Sb4Se3SI4 [Pm] by diffusion Monte Carlo on cohesion (with LDA's fixed nodes) -> cohesive energy E_coh from diffusion quantum Monte Carlo 2.55 eV per atom